DFT results

Q: What does r2SCAN+rVV10 give for the etch step (*O)2SiF2 + H2O(g) + H2O(g) → (*O)SiF2(OH) + *OH + H2O(g) (H2O breaking the Si-O back bond, with a second H2O as the proton's relay) on α-quartz SiO2(0001) with a silanol number of 9.7 OH/nm² (all geminal) (in-plane cell area of 1.44 nm²)?
A: The final-state length of the newly formed Si–O bond is 1.62 Å and the final-state length of the newly formed O–H bond is 0.97 Å.

Task: estimate the ωB97M-V/SMD//B3LYP-D4 with 12 explicit outer waters result for the deprotonation of C3H8NO2⁺ to C3H7NO2 and H⁺ in aqueous solution (ligand, in any protonation state: L-alaninate) (remark: the method's mean absolute error on like measurements is 1.1 log units).
Answer: acidity constant pK_a at 25 °C 1.8 and Δ_rG° at 25 °C 10.3 kJ mol⁻¹

Task: estimate the DFT-LDA result for polar orthorhombic Hf0.5Zr0.5O2 (space group 29) with cation-site Gd at 6.25% and compensating O vacancies on 1.56% of the O sublattice ((111) epitaxial film, biaxial strain of +3%, alloy modelled by one Hf15Zr15Gd2O63 SQS, spatially uniform switching via a tetragonal structure) (remark: not checked against measurements).
Answer: polarisation switching barrier 16.4 meV per formula unit, total energy change on polarization reversal with the dopant configuration frozen 9.2 meV per formula unit and ferroelectric polarization P_s along c, half of the total reversal 2P_s 41.0 μC/cm2

Q: What does DFT (PBEsol) give for vacancy-assisted diffusion of substitutional indium on gallium sites in GaN (gallium nitride) (path: the lowest for long-range travel within one plane, charge -3) (remark: a rival form or path lies close; not checked against measurements)?
A: The ΔP_min, lowest principal value of the transition-state elastic dipole tensor less the orientational average of the ground-state one (P > 0 for expansion) is -11.3 eV, the intermediate principal value of the saddle-point elastic dipole tensor relative to the orientation-averaged ground state (positive = expansive) is -3.3 eV and the largest principal value of the saddle-point elastic dipole tensor relative to the orientationally averaged ground-state dipole tensor (positive for lattice expansion) is 5.0 eV.